Calculated properties

Calculations on the gallium ruthenium oxide GaRuO4 (space group P2_1/c) with r2SCAN yield a phonon mean free path at 50% cumulative lattice thermal conductivity at room temperature (BTE, r2SCAN) of 55.0 nm, a four-phonon scattering rate of heat-carrying phonons normalized to their total rate at room temperature (Boltzmann equation, r2SCAN functional) of 4.0 % and a r2SCAN lattice thermal conductivity to linear CTE ratio κL/α at room temperature of 3.23 MW/m.